Simulation summary

SiOCH, modeled as methylated amorphous SiO₂ with 2.8 Si-CH₃ and 1.4 OH per nm², reaction O-H* + IMe → O* and (IMe·H)* (IMe = 1,3-dimethylimidazol-2-ylidene), 1.45 nm² surface unit cell
functional: r²SCAN+rVV10
remark: one patch of a glass that a learned potential made; the slab may have a lower form
q_Bader of the reacting O atom at the transition state: -1.54 e
q_Bader of the reacting H atom at the transition state: 0.56 e
q_Bader of the reacting C atom at the transition state: 0.84 e

adsorbate-free amorphous HfO₂, ligand transfer O* + TiF4 → O-TiF3* + F*, which hands F to a top Hf atom (originally bonded to 5 O), surface unit cell of 1.19 nm²
functional: r²SCAN+rVV10
remark: one patch of a glass that a learned potential made
q_Bader(O, reacting atom) at the TS: -1.27 e
q_Bader(Hf, reacting atom) at the TS: 2.73 e
q_Bader(Ti, reacting atom) at the TS: 2.39 e
q_Bader(F, reacting atom) at the TS: -0.72 e